crystal & space group & theory & DOS at the Fermi level [per eV per atom] \\
\hline
La₅Ir₂Sb & I4/mcm, no. 140 & r2SCAN & 0.78 \\